Within ωB97X-D3(BJ), gaseous As(NH2)(OtBu)2⁻ (doublet, anion of: aminobis(tert-butoxy)arsine) (remark: the ion is at best metastable) is found to have an arsenic–nitrogen distance of 1.846 Å, a r(As-O) (center to ligand) of 2.040 Å, a θ(N–As–O) of 82 degrees and an O–As–O angle of 162 degrees.